Nb6AlSiC4 [P-6m2] was studied in DFT (r2SCAN), where its DOS near EF (about ±0.4 eV) equals 0.363 states/eV per atom.
S2Se2TaW [No. 156] was studied in PBE+D3(BJ), where its DOS near EF (about ±0.4 eV) equals 0.348 states/eV per atom.
Within DFT (PBEsol), Al2BInSb4 [No. 25] is found to have a DOS near EF (about ±0.4 eV) of 0.061 states/eV per atom.
Within r²SCAN+rVV10, the hcp zirconium (11-20) surface (4.8 Å thick film) is found to have a DOS near EF (about ±0.4 eV) of 1.439 states/eV per atom.
Within DFT (PBEsol), C3N3NbRuTi4 [No. 6] is found to have a DOS near EF (about ±0.4 eV) of 0.308 states/eV per atom and a mixing enthalpy with respect to Pm Ti4Nb2C3N3 and Pm Ti4Ru2C3N3 of -24.97 meV per atom.
Within rSCAN, O substituting for N (next to 3 Hf and 3 Zr) in HfZrTiN3 [P3m1] (1 in 12) is found to have a DOS near EF (about ±0.4 eV) of 0.354 states/eV per atom.
CuAl5 [Cmmm] was studied in rev-vdW-DF2, where its DOS near EF (about ±0.4 eV) equals 0.366 states/eV per atom.
A C_N center (site 4 of 4) in MoN2W [No. 156] (1 in every 16 substituted) was studied in DFT (PBEsol), where its DOS near EF (about ±0.4 eV) equals 0.428 states/eV per atom.
Within DFT (PBEsol), a neutral Va_Pd center in CoFe4Ni2Pd [No. 38] (32 atoms/cell) is found to have a DOS near EF (about ±0.4 eV) of 1.011 states/eV per atom, a spin polarization near EF of -50.87 %, a total magnetization of the cell of 54.88 μ_B and a maximum local spin moment of 2.710 μ_B.
Within DFT (LDA), a Cl_O center (next to 2 Ta and 1 W) in O4TaW [No. 113] (1 in every 16 substituted) is found to have a DOS near EF (about ±0.4 eV) of 0.332 states/eV per atom.
Within DFT (PBE), Pb2Pd [No. 140] is found to have a DOS near EF (about ±0.4 eV) of 0.477 states/eV per atom.
Within DFT (LDA), β-titanium trichloride (remark: doubtful) is found to have a DOS near EF (about ±0.4 eV) of 0.463 states/eV per atom.
Within r²SCAN+rVV10, Ge4Si3Sn [No. 156] is found to have a DOS near EF (about ±0.4 eV) of 0.075 states/eV per atom.
Within DFT (PBEsol), PdPtSi [No. 12] is found to have a DOS near EF (about ±0.4 eV) of 0.336 states/eV per atom.
Within DFT (PBEsol), Co substituting for Cu in Au3CuNi2Sn2 [Amm2] (1 in 4) is found to have a DOS near EF (about ±0.4 eV) of 0.568 states/eV per atom, a spin polarization near EF of -11.33 %, a total magnetization of the cell of 1.54 μ_B and a maximum local spin moment of 1.230 μ_B.
A neutral N vacancy in δ′-NbN [P63/mmc] (36-atom cell) was studied in r²SCAN+D3(BJ)-ATM, where its DOS near EF (about ±0.4 eV) equals 0.244 states/eV per atom.